r2SCAN meta-GGA predicts that a Zn atom (neighbours O at 1.86, 1.87 and 2.05 Å; nearest metal Ga at 2.89 Å; 2.34 Å from the defect) at an O vacancy (charge +1; the missing O was bonded to 1 In, 1 Ga and 2 Zn; nearest metals In at 1.7 Å, Ga at 2.0 Å, Zn at 2.3 Å, Zn at 2.6 Å and Ga at 3.5 Å) in amorphous InGaZnO<sub>4</sub> quenched at 3 K/ps (remark: a learned potential made the glass; this form is never the stable one in HSE06) has a net s spin on the atom (in its PAW sphere) of -0.001 electrons, a net p spin on the atom (in its PAW sphere) of 0.002 electrons and a net d spin on the atom (in its PAW sphere) of 0.005 electrons.